formula, case, functional, remark, result
bare Co(0001), "inhibitor layer of butanal (bound by butanal → C4H7O* + ½ H2), 1.47 nm² cell", rev-vdW-DF2//r²SCAN+rVV10, r2SCAN+rVV10 missed its lab check on layers' densities and losses, "θ_sat, until sites run out or further molecules gain over 0.6 eV less than the first 5.4 molecules per nm²"
clean TiN(100) surface, "inhibitor layer of 1,3-dimethylimidazol-2-ylidene (bound by IMe → C5H7N2* + ½ H2), surface cell area 1.78 nm²", r²SCAN+rVV10, this method missed its lab check on layers' densities and losses, "θ_sat, until sites run out or further molecules gain over 0.5 eV less than the first 3.4 molecules per nm²"
bare W(110), "inhibitor layer of trichloro(propyl)silane (bound by Si(nPr)Cl3 → SiC3H7* + 3 Cl*), 1.48 nm² cell", RPBE//r²SCAN+rVV10, r2SCAN+rVV10 missed its lab check on layers' densities and losses, "θ_sat, until sites run out or further molecules gain over 0.9 eV less than the first 1.3 molecules per nm²"
amorphous HfO2 with 6.7 OH per 100 Å² of surface, "inhibitor layer of pinacolborane (bound by HBpin + H* → BC6H12O2* + H2), surface cell area 1.19 nm²", HSE06-D3(BJ)//r²SCAN+rVV10, r2SCAN+rVV10 missed its lab check on layers' densities and losses; one patch of a glass that a learned potential made; sensitive to the site; the full layer is bonded otherwise than a lone molecule, "θ_sat, until sites run out or further molecules gain over 1.1 eV less than the first 3.3 molecules per nm²"
"Cu2O(100) with bridging OH at an areal density of 5.6/nm², standing in for copper's native oxide", "inhibitor layer of butanal (bound by butanal → C4H8O*), surface cell area 1.43 nm²", optB88-vdW//r²SCAN+rVV10, r2SCAN+rVV10 missed its lab check on layers' densities and losses; sensitive to the site; this layer may not form, "θ_sat, until sites run out or further molecules gain over 0.5 eV less than the first 5.6 molecules per nm²"
"amorphous Si3N4, surface groups: 4.3 NH2/nm² + 4.3 NH/nm²", "inhibitor layer of 1,2,4-triazole (bound by triazole + NH2* → C2H2N3* + NH3), surface cell area 1.16 nm²", HSE06-D3(BJ)//r²SCAN+rVV10, r2SCAN+rVV10 missed its lab check on layers' densities and losses; one patch of a glass that a learned potential made; the slab has a lower form; this layer may not form, "θ_sat, until sites run out or further molecules gain over 0.6 eV less than the first 3.4 molecules per nm²"
bare CoSi2(111) with the surface stacking sequence Si/Co/Si, "inhibitor layer of butanethiol (bound by BuSH → C4H9S* + H*), surface cell area 1.10 nm²", r²SCAN+rVV10, this method missed its lab check on layers' densities and losses, "θ_sat, until sites run out or further molecules gain over 1.1 eV less than the first 3.6 molecules per nm²"
"Cu (111), bare", "inhibitor layer of acetone (bound by acetone → C3H5O* + ½ H2), surface cell area 1.48 nm²", optB88-vdW//r²SCAN+rVV10, r2SCAN+rVV10 missed its lab check on layers' densities and losses; the full layer is unfavourable at 200 °C and 100 Pa, "θ_sat, until sites run out or further molecules gain over 0.5 eV less than the first 4.7 molecules per nm²"